Simulation summary

Within r2SCAN+SOC, trigonal VPtTe4 [P-3m1] is found to have a density of states within about 0.2 eV of the Fermi level of 0.622 states/eV per atom, a largest spin moment on one atom of 2.024 μB and a largest orbital moment on one atom, in size of 0.086 μB.
Within DFT-PBEsol, TiMoSi2C4 [P3m1] is found to have a density of states within about 0.2 eV of the Fermi level of 0.278 states/eV per atom, a shear modulus (Hill average) of 81.49 GPa, a Young's modulus (Hill average) of 215.8 GPa, an elastic constant C11 of 343.0 GPa, an elastic constant C12 of 145.3 GPa and an elastic constant C13 of 127.8 GPa.